Computed values

Sn2Ge2S3Se5 (Pm)
functional: HSEsol
computed band gap: 0.97 eV